Relaxed structures from a DFT study of these cases:
- an O vacancy with 2 La in place of Hf and Zr beside it near the interface of orthorhombic Hf0.5Zr0.5O2(100) on amorphous Al2O3
- an O vacancy near the interface of orthorhombic Hf0.5Zr0.5O2(100) on amorphous Al2O3

They can include metastable forms and reference structures, such as a clean host or a free molecule. Learned potentials proposed many of the starting structures, and made any amorphous part.

A periodic cell (Al54Hf24La2O180Zr24, charge -2), relaxed in r2SCAN:
284
Lattice="11.3069 0 0 0.0483 11.343 0 0 0 24.4208" pbc="T T T"
O 7.115 3.943 0.001
O 6.191 1.59 0.057
O 3.608 8.162 0.113
O 7.531 8.673 0.116
O 4.493 10.752 0.094
O 1.37 3.394 0.157
O 4.692 4.473 0.197
O 8.618 6.101 0.154
O 10.086 10.049 0.385
O 9.023 2.174 0.533
O 11.129 6.435 0.505
O 1.841 10.979 0.48
Zr 6.427 11.107 0.949
Zr 1.917 1.642 1.132
Zr 8.86 4.238 1.146
Zr 4.145 6.38 1.051
Zr 11.107 8.296 1.244
Hf 5.546 3.044 1.437
Hf 1.078 5.063 1.415
Hf 9.885 0.601 1.543
Hf 7.55 7.201 1.502
Hf 3.267 9.726 1.462
O 3.796 1.829 1.762
O 8.177 10.941 1.94
O 10.654 4.056 2.061
O 1.56 8.611 2.058
O 5.929 6.148 2.209
O 9.442 7.909 2.412
O 0.422 1.134 2.481
O 7.311 3.412 2.534
O 2.798 5.644 2.524
O 5.105 10.214 2.453
O 6.072 1.222 2.663
O 3.88 7.999 2.709
O 1.636 3.4 2.763
O 8.367 5.667 2.788
O 10.581 10.262 2.846
O 0.379 6.435 3.069
O 7.102 8.54 3.077
O 2.651 10.966 3.077
O 9.406 1.76 3.202
O 4.875 3.933 3.19
Zr 4.357 0.664 3.709
Zr 8.804 9.667 3.705
Zr 11.148 2.911 3.775
Zr 2.129 7.45 3.784
Zr 6.585 5.141 3.867
Hf 7.568 1.858 4.054
Hf 3.077 4.106 4.106
Hf 9.886 6.385 4.063
Hf 5.34 8.68 4.072
Hf 0.809 10.922 4.082
O 3.17 2.045 4.582
O 10.001 4.356 4.626
O 0.966 8.887 4.626
O 7.713 11.139 4.564
O 5.444 6.635 4.667
O 0.148 1.308 5.112
O 2.419 5.852 5.125
O 9.226 8.116 5.077
O 4.687 10.417 5.064
O 6.945 3.548 5.162
O 5.809 1.329 5.33
O 3.565 8.155 5.341
O 1.316 3.586 5.382
O 8.1 5.854 5.363
O 10.384 10.399 5.397
O 6.645 8.873 5.749
O 8.848 2.05 5.786
O 4.365 4.326 5.803
O 11.141 6.592 5.778
O 2.09 11.12 5.781
Zr 1.957 1.822 6.398
Zr 8.752 4.113 6.405
Zr 4.244 6.408 6.401
Zr 11.027 8.665 6.391
Zr 6.518 10.932 6.373
Hf 9.989 0.651 6.698
Hf 5.506 2.904 6.726
Hf 0.987 5.192 6.723
Hf 7.787 7.458 6.702
Hf 3.255 9.739 6.713
O 3.798 1.761 7.222
O 10.594 4.044 7.242
O 6.1 6.31 7.224
O 8.357 10.836 7.206
O 1.545 8.587 7.274
O 0.458 1.164 7.723
O 7.272 3.445 7.738
O 2.764 5.693 7.719
O 9.565 7.966 7.745
O 5.037 10.247 7.67
O 3.914 7.984 7.938
O 6.164 1.183 7.991
O 1.619 3.45 8.01
O 8.468 5.715 7.976
O 10.685 10.238 7.992
O 9.396 1.845 8.419
O 7.205 8.578 8.382
O 2.662 10.863 8.418
O 4.913 4.008 8.452
O 0.387 6.315 8.45
Zr 4.391 0.638 9.024
Zr 11.103 2.945 9.015
Zr 6.655 5.183 9.014
Zr 2.153 7.447 9.026
Zr 8.904 9.749 9.035
Hf 3.11 4.096 9.331
Hf 5.41 8.592 9.339
Hf 0.82 10.938 9.311
Hf 7.616 1.894 9.397
Hf 9.893 6.433 9.363
O 3.153 2.065 9.845
O 5.402 6.506 9.809
O 7.816 11.218 9.8
O 10.03 4.394 9.952
O 1.015 8.895 9.976
O 4.819 10.369 10.227
O 0.099 1.336 10.299
O 7.028 3.638 10.349
O 2.405 5.786 10.262
O 9.305 8.171 10.426
O 8.094 5.912 10.564
O 3.601 8.009 10.551
O 10.353 10.487 10.616
O 5.667 1.502 10.661
O 1.282 3.596 10.669
O 6.697 8.726 10.953
O 2.02 11.195 11.014
O 8.811 2.008 11.181
O 4.314 4.279 11.195
O 11.12 6.652 11.177
Zr 1.853 1.75 11.484
Zr 4.14 6.327 11.642
Zr 8.639 4.18 11.69
Zr 11.072 8.808 11.695
La 6.647 10.906 11.823
Hf 0.842 5.146 11.9
Hf 7.885 7.428 11.976
La 3.389 9.725 12.108
Hf 10.08 0.663 12.193
Hf 5.349 2.846 12.185
O 5.962 6.717 12.418
O 10.504 4.155 12.616
O 3.45 1.948 12.735
O 2.408 5.926 12.782
O 8.728 10.703 12.877
O 0.403 1.696 12.962
O 7.058 3.642 12.974
O 1.401 8.428 12.956
O 8.449 5.772 13.146
O 11.305 10.422 13.069
O 9.669 8.115 13.17
O 6.377 1.318 13.394
O 3.914 7.639 13.519
O 9.358 2.048 13.833
O 7.306 8.391 13.762
Al 10.92 3.015 13.938
O 1.39 3.85 13.944
Al 5.664 7.65 14.032
O 4.399 3.78 14.133
Al 2.15 7.15 14.117
Al 2.898 2.836 14.196
Al 8.684 9.502 14.189
O 2.851 10.476 14.164
Al 7.686 2.539 14.261
Al 1.208 9.859 14.3
O 0.317 6.318 14.504
Al 7.718 5.581 14.73
Al 10.169 7.289 14.724
Al 6.282 0.265 14.907
O 5.986 5.999 14.863
Al 4.488 5.122 15.22
Al 4.292 10.004 15.155
O 8.042 3.999 15.406
Al 0.975 4.913 15.425
O 2.783 5.78 15.422
O 1.609 8.36 15.406
O 10.068 8.988 15.446
O 7.782 10.528 15.369
O 6.994 1.719 15.642
O 2.375 2.058 15.587
O 10.786 3.846 15.595
O 5.293 8.446 15.599
O 8.892 6.544 15.732
O 0.742 10.926 15.734
O 5.004 0.067 16.076
Al 1.68 0.854 16.54
Al 9.327 3.91 16.631
O 3.28 9.884 16.682
Al 11.008 9.889 16.669
O 4.474 4.81 16.974
Al 2.236 8.597 17.035
Al 6.142 8.106 17.093
Al 8.192 10.277 17.052
O 1.182 5.16 17.249
Al 7.314 1.931 17.292
O 9.07 2.286 17.332
O 7.893 8.575 17.384
Al 2.942 5.606 17.474
O 6.653 6.411 17.49
O 9.82 10.846 17.535
Al 4.325 10.982 17.635
Al 8.567 6.82 17.656
O 0.48 1.387 17.77
O 3.11 7.319 17.831
O 7.325 0.255 17.894
O 2.777 0.624 17.934
Al 5.955 4.807 17.942
O 0.728 9.117 17.892
O 8.954 5.016 17.976
O 5.409 9.393 18.019
O 6.442 3.146 18.096
Al 10.131 1.176 18.197
O 10.336 7.082 18.273
Al 0.227 5.789 18.606
O 5.041 0.225 19.142
Al 1.618 1.063 19.215
O 3.113 5.294 19.309
Al 0.043 8.266 19.345
O 1.212 6.927 19.529
Al 6.888 0.049 19.578
O 5.835 4.932 19.701
O 7.988 6.765 19.743
Al 4.997 9.197 19.681
O 10.173 2.02 19.8
O 1.644 2.814 19.78
O 10.825 4.673 19.769
Al 3.064 7.188 19.773
O 4.983 7.454 19.916
O 3.212 9.175 19.862
Al 9.026 5.094 19.955
O 0.513 11.144 19.999
O 8.716 0.095 20.176
O 9.832 8.851 20.155
O 4.422 2.797 20.319
O 8.124 3.645 20.323
Al 3.032 3.844 20.255
Al 0.04 3.147 20.421
Al 6.263 3.333 20.39
Al 6.311 6.44 20.353
O 6.41 9.96 20.448
Al 4.399 1.059 20.522
O 6.786 1.585 20.452
O 2.719 0.529 20.577
Al 8.581 1.912 20.679
Al 10.233 10.546 20.681
Al 2.037 10.206 20.762
O 0.828 8.889 20.992
Al 8.909 7.649 21.159
O 9.328 5.945 21.574
O 3.047 7.133 21.816
O 2.503 4.264 21.945
O 4.968 0.287 22.03
O 0.179 2.728 22.131
O 6.434 6.247 22.087
O 7.767 8.665 22.065
O 6.177 3.529 22.231
Al 6.285 10.303 22.172
O 8.709 2.05 22.444
O 0.472 6.315 22.445
Al 0.28 8.073 22.433
O 2.773 10.055 22.43
O 10.31 10.522 22.429
Al 2.129 5.869 22.65
O 5.295 8.87 22.588
Al 3.591 8.519 22.809
Al 1.758 2.958 22.912
O 9.881 7.945 22.917
Al 3.587 0.107 23.147
Al 6.604 7.764 23.121
Al 7.205 2.499 23.314
Al 10.059 5.975 23.298
O 2.716 1.596 23.387
Al 10.162 2.449 23.449
Al 6.039 4.974 23.381
Al 8.853 9.551 23.415
O 7.44 10.855 23.402
O 10.035 4.207 23.777
O 0.826 8.906 23.847
Al 0.255 10.647 23.825
O 11.145 1.066 24.225
O 5.914 6.675 24.331
O 2.419 5.817 24.376

A periodic cell (Al54Hf24La2O180Zr24, charge -1, net moment 1 μB), relaxed in r2SCAN:
284
Lattice="11.3069 0 0 0.0483 11.343 0 0 0 24.4208" pbc="T T T"
O 7.114 3.968 0.045
O 6.2 1.595 0.074
O 3.615 8.175 0.099
O 7.516 8.699 0.112
O 4.499 10.755 0.085
O 1.391 3.409 0.17
O 4.691 4.483 0.198
O 8.622 6.12 0.151
O 10.082 10.075 0.371
O 8.968 2.175 0.477
O 11.13 6.454 0.504
O 1.837 10.993 0.48
Zr 4.146 6.389 1.048
Zr 6.426 11.107 0.951
Zr 1.92 1.65 1.142
Zr 8.865 4.258 1.152
Zr 11.103 8.323 1.236
Hf 5.545 3.048 1.441
Hf 1.078 5.075 1.417
Hf 9.876 0.619 1.536
Hf 7.547 7.214 1.497
Hf 3.263 9.731 1.453
O 3.799 1.828 1.769
O 8.179 10.948 1.937
O 10.66 4.04 2.049
O 1.559 8.607 2.051
O 5.933 6.154 2.208
O 9.446 7.916 2.405
O 5.1 10.213 2.446
O 0.417 1.136 2.48
O 7.316 3.412 2.543
O 2.803 5.643 2.521
O 6.071 1.219 2.668
O 3.878 7.998 2.7
O 1.637 3.401 2.767
O 8.372 5.675 2.78
O 10.583 10.266 2.828
O 0.382 6.418 3.075
O 7.104 8.546 3.073
O 2.648 10.964 3.074
O 9.4 1.77 3.184
O 4.878 3.935 3.194
Zr 4.358 0.654 3.708
Zr 8.812 9.665 3.7
Zr 11.153 2.905 3.774
Zr 2.131 7.44 3.778
Zr 6.591 5.135 3.86
Hf 7.565 1.852 4.051
Hf 3.078 4.098 4.104
Hf 9.89 6.379 4.062
Hf 5.34 8.669 4.065
Hf 0.809 10.914 4.074
O 3.172 2.037 4.585
O 10.001 4.35 4.621
O 0.963 8.875 4.62
O 7.719 11.13 4.564
O 5.444 6.624 4.666
O 0.149 1.296 5.107
O 2.419 5.84 5.123
O 9.227 8.107 5.073
O 4.688 10.401 5.057
O 6.942 3.538 5.161
O 5.81 1.313 5.329
O 3.561 8.14 5.335
O 1.315 3.573 5.382
O 8.101 5.841 5.358
O 10.382 10.387 5.387
O 6.646 8.857 5.745
O 8.855 2.038 5.779
O 4.362 4.309 5.809
O 11.141 6.578 5.783
O 2.089 11.104 5.778
Zr 1.96 1.806 6.393
Zr 8.752 4.097 6.396
Zr 4.243 6.39 6.391
Zr 11.028 8.649 6.382
Zr 6.52 10.911 6.364
Hf 9.987 0.636 6.69
Hf 5.504 2.883 6.718
Hf 0.988 5.172 6.718
Hf 7.787 7.441 6.693
Hf 3.251 9.72 6.704
O 3.801 1.733 7.223
O 10.594 4.024 7.245
O 6.099 6.299 7.227
O 8.36 10.816 7.206
O 1.54 8.566 7.28
O 0.457 1.141 7.718
O 7.273 3.417 7.727
O 2.763 5.67 7.716
O 9.567 7.943 7.744
O 5.035 10.223 7.659
O 3.908 7.957 7.931
O 6.169 1.155 7.99
O 1.626 3.422 8.006
O 8.47 5.691 7.972
O 10.687 10.212 7.986
O 9.396 1.821 8.418
O 7.208 8.559 8.379
O 2.664 10.838 8.415
O 4.921 3.978 8.452
O 0.386 6.286 8.459
Zr 4.398 0.603 9.011
Zr 11.103 2.922 9.003
Zr 6.659 5.147 9.001
Zr 2.152 7.407 9.017
Zr 8.91 9.719 9.019
Hf 3.121 4.058 9.326
Hf 5.407 8.537 9.319
Hf 0.822 10.909 9.298
Hf 7.615 1.863 9.389
Hf 9.888 6.406 9.359
O 3.168 2.033 9.842
O 5.396 6.453 9.809
O 7.826 11.188 9.804
O 10.034 4.368 9.968
O 1.032 8.868 9.998
O 4.82 10.317 10.214
O 0.091 1.301 10.29
O 7.067 3.61 10.329
O 2.41 5.739 10.259
O 9.298 8.144 10.428
O 3.604 7.947 10.541
O 8.096 5.881 10.562
O 10.354 10.455 10.619
O 5.685 1.465 10.664
O 1.268 3.567 10.65
O 6.686 8.655 10.942
O 2.023 11.172 10.998
O 8.832 1.977 11.195
O 4.318 4.208 11.223
O 11.114 6.632 11.185
Zr 1.846 1.73 11.454
Zr 4.136 6.251 11.637
Zr 8.631 4.13 11.671
Zr 11.062 8.776 11.688
La 6.658 10.828 11.784
Hf 0.831 5.112 11.887
Hf 7.87 7.375 11.97
La 3.347 9.659 12.041
Hf 10.109 0.643 12.179
Hf 5.299 2.712 12.25
O 5.946 6.666 12.426
O 10.485 4.14 12.636
O 3.369 1.954 12.759
O 2.386 5.922 12.77
O 0.424 1.693 12.947
O 8.729 10.721 12.891
O 7.091 3.376 12.995
O 1.387 8.409 12.971
O 11.322 10.405 13.058
O 8.353 5.694 13.155
O 9.634 8.083 13.18
O 5.908 1.007 13.392
O 3.903 7.62 13.53
O 7.252 8.42 13.724
O 9.447 2.01 13.912
O 1.374 3.885 13.932
Al 10.976 3.01 13.951
Al 5.645 7.602 14.014
Al 2.141 7.133 14.119
Al 2.858 2.859 14.201
O 4.386 3.761 14.163
Al 8.664 9.494 14.164
O 2.912 10.416 14.152
Al 1.228 9.855 14.288
Al 7.903 2.67 14.378
O 0.315 6.337 14.547
Al 7.731 5.63 14.793
Al 10.187 7.328 14.751
O 5.983 5.99 14.895
Al 6.292 0.326 14.958
Al 4.475 5.106 15.242
Al 4.168 9.885 15.27
O 7.703 10.516 15.331
Al 0.981 4.926 15.448
O 2.774 5.772 15.423
O 1.636 8.368 15.416
O 10.057 9.034 15.424
O 8.126 4.062 15.477
O 7.016 1.778 15.563
O 2.292 2.119 15.598
O 10.823 3.836 15.63
O 5.283 8.458 15.578
O 8.892 6.61 15.745
O 0.767 10.942 15.708
O 5.011 11.32 15.992
Al 1.617 0.908 16.555
Al 10.999 9.94 16.645
Al 9.408 3.907 16.717
O 3.23 9.882 16.774
O 4.456 4.828 16.996
Al 8.17 10.283 17.015
Al 6.129 8.118 17.1
Al 2.184 8.584 17.077
Al 7.335 1.968 17.249
O 1.178 5.193 17.271
O 9.079 2.278 17.375
O 7.872 8.593 17.375
Al 2.936 5.62 17.504
O 6.652 6.425 17.495
O 9.781 10.858 17.477
Al 4.304 11.022 17.637
Al 8.568 6.851 17.689
O 7.267 0.278 17.802
O 0.42 1.356 17.805
O 3.124 7.334 17.834
O 2.772 0.695 17.904
O 0.691 9.159 17.887
O 6.444 3.182 17.994
Al 5.942 4.825 17.954
O 9.008 5.05 18.004
O 5.403 9.425 18.009
Al 10.071 1.121 18.327
O 10.333 7.13 18.284
Al 0.226 5.84 18.62
O 5.045 0.295 19.108
Al 1.61 1.102 19.21
O 3.119 5.33 19.334
Al 11.334 8.312 19.349
Al 6.882 0.11 19.509
O 1.221 6.991 19.512
O 5.841 4.929 19.713
O 7.995 6.79 19.74
Al 5.023 9.213 19.683
O 10.215 2.133 19.833
O 1.673 2.855 19.77
O 10.857 4.747 19.815
Al 3.074 7.218 19.788
O 5.007 7.473 19.905
O 3.234 9.202 19.87
O 8.825 0.198 19.959
Al 9.049 5.135 19.979
O 0.513 11.179 19.998
O 9.814 8.895 20.157
O 8.119 3.705 20.325
Al 3.059 3.874 20.271
O 6.837 1.615 20.418
O 4.448 2.823 20.36
Al 6.322 6.445 20.358
O 6.448 10.023 20.409
Al 4.394 1.083 20.516
Al 0.092 3.222 20.45
Al 6.277 3.36 20.477
O 2.721 0.553 20.553
Al 8.615 1.994 20.656
Al 10.247 10.579 20.674
Al 2.044 10.234 20.76
O 0.815 8.932 20.989
Al 8.908 7.685 21.172
O 9.32 5.982 21.591
O 3.043 7.165 21.806
O 4.976 0.299 22.006
O 2.526 4.298 21.954
O 0.226 2.769 22.148
O 6.431 6.252 22.091
O 7.75 8.694 22.057
Al 6.301 10.324 22.148
O 6.237 3.515 22.286
O 8.752 2.061 22.413
O 0.472 6.343 22.44
Al 0.279 8.099 22.428
O 2.773 10.088 22.425
O 10.283 10.575 22.418
O 5.293 8.893 22.546
Al 2.131 5.901 22.651
Al 3.592 8.55 22.801
Al 1.8 2.99 22.933
O 9.876 7.986 22.909
Al 3.607 0.129 23.144
Al 6.591 7.783 23.116
Al 10.061 5.997 23.309
O 2.741 1.615 23.391
Al 7.303 2.492 23.401
Al 10.191 2.471 23.432
Al 6.052 4.977 23.401
Al 8.845 9.582 23.415
O 7.446 10.884 23.384
O 10.037 4.223 23.778
O 0.822 8.937 23.835
Al 0.252 10.678 23.819
O 11.146 1.096 24.232
O 5.917 6.692 24.332
O 2.415 5.839 24.376

A periodic cell (Al54Hf24La2O180Zr24), relaxed in r2SCAN:
284
Lattice="11.3069 0 0 0.0483 11.343 0 0 0 24.4208" pbc="T T T"
O 6.201 1.589 0.078
O 7.111 3.966 0.056
O 8.617 6.123 0.144
O 3.613 8.173 0.095
O 7.506 8.707 0.111
O 4.501 10.748 0.084
O 1.392 3.408 0.173
O 4.688 4.481 0.198
O 10.08 10.077 0.366
O 8.956 2.173 0.463
O 11.126 6.455 0.501
O 1.837 10.992 0.478
Zr 6.426 11.098 0.946
Zr 4.144 6.386 1.044
Zr 1.919 1.648 1.141
Zr 8.865 4.261 1.148
Zr 11.101 8.326 1.232
Hf 5.544 3.044 1.438
Hf 1.075 5.073 1.413
Hf 9.873 0.619 1.53
Hf 7.543 7.215 1.492
Hf 3.262 9.727 1.45
O 3.798 1.822 1.772
O 8.18 10.946 1.938
O 10.658 4.032 2.044
O 1.557 8.603 2.05
O 5.932 6.154 2.206
O 9.444 7.915 2.401
O 5.098 10.209 2.447
O 0.416 1.133 2.478
O 7.316 3.408 2.543
O 2.8 5.639 2.519
O 6.071 1.213 2.668
O 3.877 7.994 2.696
O 1.636 3.396 2.765
O 8.371 5.673 2.774
O 10.586 10.261 2.82
O 0.38 6.413 3.073
O 7.103 8.543 3.073
O 2.647 10.96 3.073
O 9.399 1.766 3.179
O 4.878 3.932 3.193
Zr 4.357 0.649 3.701
Zr 8.812 9.663 3.691
Zr 11.151 2.901 3.766
Zr 6.591 5.13 3.85
Zr 2.131 7.434 3.77
Hf 7.562 1.847 4.043
Hf 3.077 4.093 4.096
Hf 9.887 6.378 4.053
Hf 5.337 8.665 4.06
Hf 0.809 10.91 4.066
O 3.173 2.032 4.587
O 10 4.348 4.617
O 0.965 8.87 4.621
O 7.718 11.124 4.565
O 5.443 6.619 4.663
O 0.15 1.291 5.105
O 2.418 5.835 5.119
O 9.227 8.103 5.071
O 4.687 10.396 5.061
O 6.941 3.533 5.156
O 5.81 1.305 5.329
O 3.557 8.135 5.332
O 1.312 3.569 5.378
O 8.098 5.838 5.353
O 10.38 10.383 5.378
O 6.642 8.851 5.748
O 8.859 2.036 5.772
O 4.358 4.304 5.809
O 11.14 6.575 5.782
O 2.086 11.098 5.779
Zr 1.963 1.801 6.381
Zr 8.752 4.093 6.38
Zr 4.245 6.383 6.379
Zr 11.03 8.643 6.365
Zr 6.519 10.903 6.357
Hf 9.99 0.634 6.673
Hf 5.502 2.875 6.706
Hf 0.988 5.168 6.705
Hf 7.788 7.436 6.683
Hf 3.252 9.714 6.697
O 3.8 1.725 7.226
O 10.593 4.026 7.241
O 6.1 6.302 7.226
O 8.365 10.811 7.199
O 1.535 8.562 7.293
O 0.458 1.138 7.719
O 7.274 3.406 7.714
O 2.759 5.667 7.712
O 9.571 7.936 7.742
O 5.036 10.21 7.666
O 3.905 7.946 7.922
O 6.164 1.147 7.994
O 1.628 3.417 7.997
O 8.472 5.684 7.965
O 10.699 10.2 7.975
O 9.4 1.82 8.409
O 4.927 3.976 8.446
O 7.217 8.555 8.383
O 2.666 10.831 8.414
O 0.386 6.281 8.469
Zr 4.391 0.597 9.008
Zr 11.098 2.929 8.987
Zr 6.664 5.137 8.985
Zr 2.15 7.396 9.003
Zr 8.925 9.709 8.99
Hf 3.123 4.059 9.301
Hf 5.406 8.529 9.294
Hf 0.815 10.925 9.283
Hf 7.619 1.863 9.365
Hf 9.881 6.397 9.351
O 3.187 2.05 9.841
O 5.404 6.437 9.806
O 7.844 11.185 9.786
O 10.023 4.362 9.968
O 1.093 8.89 10.064
O 4.818 10.305 10.226
O 0.081 1.31 10.293
O 7.089 3.602 10.309
O 2.426 5.731 10.258
O 9.286 8.143 10.43
O 3.622 7.924 10.514
O 1.258 3.587 10.631
O 8.098 5.873 10.561
O 10.363 10.448 10.605
O 5.698 1.45 10.676
O 2.045 11.23 10.95
O 6.647 8.627 10.951
O 8.837 1.962 11.194
O 4.335 4.176 11.241
O 11.116 6.641 11.187
Zr 1.84 1.771 11.434
Zr 4.159 6.232 11.618
Zr 8.627 4.104 11.662
Zr 11.038 8.771 11.687
La 6.715 10.808 11.727
Hf 0.842 5.125 11.886
La 3.226 9.631 11.923
Hf 7.852 7.349 11.958
Hf 10.135 0.655 12.17
Hf 5.259 2.66 12.262
O 5.964 6.596 12.438
O 10.487 4.153 12.631
O 3.34 1.948 12.771
O 2.409 5.936 12.763
O 0.437 1.715 12.941
O 8.765 10.727 12.897
O 7.075 3.26 12.99
O 1.368 8.389 12.995
O 0.087 10.416 13.021
O 8.322 5.664 13.16
O 9.576 8.074 13.189
O 5.765 0.778 13.398
O 3.942 7.672 13.461
O 7.147 8.512 13.655
O 9.473 2.008 13.919
O 1.373 3.919 13.918
Al 10.988 3.028 13.95
Al 5.642 7.536 14.009
Al 2.175 7.132 14.119
O 3.021 10.34 14.118
Al 2.836 2.867 14.199
O 4.391 3.719 14.188
Al 8.633 9.494 14.154
Al 1.281 9.849 14.277
Al 7.937 2.662 14.388
O 0.325 6.374 14.582
Al 7.733 5.608 14.807
Al 10.176 7.336 14.756
O 5.977 5.97 14.916
Al 6.27 0.321 14.997
Al 4.474 5.065 15.264
O 7.669 10.502 15.33
O 2.796 5.775 15.403
O 1.758 8.382 15.42
O 10.064 9.048 15.401
Al 4.051 9.809 15.415
O 6.993 1.782 15.54
O 8.139 4.048 15.483
Al 0.987 4.944 15.452
O 5.257 8.472 15.544
O 2.233 2.144 15.585
O 10.83 3.853 15.631
O 8.867 6.627 15.736
O 0.81 10.934 15.688
O 4.975 11.248 15.986
Al 1.603 0.931 16.564
Al 10.995 9.967 16.619
Al 9.421 3.901 16.73
O 3.163 9.906 16.904
O 4.445 4.809 17.015
Al 8.158 10.281 17.013
Al 6.115 8.121 17.095
Al 2.155 8.558 17.133
Al 7.339 1.975 17.234
O 1.191 5.206 17.271
O 9.08 2.269 17.369
O 7.859 8.592 17.362
O 9.767 10.869 17.442
Al 2.944 5.614 17.534
O 6.633 6.429 17.49
Al 8.552 6.852 17.705
Al 4.29 11.063 17.669
O 7.246 0.282 17.781
O 0.402 1.33 17.811
O 3.152 7.328 17.838
O 2.789 0.78 17.896
O 0.646 9.151 17.868
O 6.444 3.186 17.965
Al 5.94 4.823 17.963
O 8.998 5.05 17.999
O 5.393 9.427 18.002
O 10.32 7.123 18.29
Al 10.052 1.105 18.354
Al 0.229 5.848 18.619
O 5.05 0.313 19.116
Al 1.608 1.117 19.213
Al 11.311 8.316 19.347
O 3.116 5.335 19.355
Al 6.883 0.123 19.499
O 1.228 7.015 19.485
O 5.842 4.924 19.718
O 7.991 6.794 19.731
Al 5.028 9.211 19.682
O 10.221 2.157 19.832
O 1.675 2.866 19.769
O 10.861 4.761 19.814
Al 3.081 7.222 19.807
O 8.852 0.217 19.908
O 5.011 7.473 19.908
O 3.236 9.203 19.876
Al 9.052 5.144 19.979
O 0.515 11.182 19.994
O 9.797 8.906 20.151
O 8.117 3.718 20.325
Al 3.063 3.874 20.284
O 6.853 1.621 20.413
O 4.453 2.826 20.375
Al 6.321 6.441 20.363
O 6.457 10.031 20.395
O 2.721 0.552 20.543
Al 4.391 1.088 20.529
Al 0.098 3.238 20.457
Al 6.281 3.362 20.5
Al 8.624 2.014 20.652
Al 10.252 10.583 20.673
Al 2.041 10.235 20.761
O 0.802 8.936 20.982
Al 8.902 7.693 21.173
O 9.317 5.99 21.587
O 3.036 7.168 21.803
O 4.977 0.294 22.006
O 2.527 4.301 21.96
O 6.432 6.249 22.093
O 7.74 8.699 22.055
Al 6.306 10.32 22.14
O 0.233 2.774 22.15
O 6.25 3.508 22.301
O 8.761 2.06 22.406
O 0.468 6.346 22.433
Al 0.275 8.101 22.425
O 2.767 10.091 22.424
O 10.278 10.584 22.413
O 5.289 8.893 22.534
Al 2.126 5.903 22.653
Al 3.588 8.554 22.799
Al 1.805 2.992 22.938
O 9.871 7.993 22.902
Al 3.609 0.126 23.148
Al 6.584 7.784 23.116
Al 10.058 5.999 23.307
O 2.745 1.615 23.39
Al 7.324 2.483 23.419
Al 10.197 2.472 23.427
Al 6.055 4.973 23.407
Al 8.842 9.588 23.414
O 7.448 10.889 23.377
O 10.034 4.225 23.774
O 0.819 8.939 23.831
Al 0.251 10.681 23.816
O 11.147 1.099 24.232
O 5.915 6.693 24.332
O 2.411 5.84 24.376
